First-principles data

Within DFT-r2SCAN, AgLiK2F6 [Fm-3m, no. 225] is found to have an atomic volume of 13.6 Å³ per atom.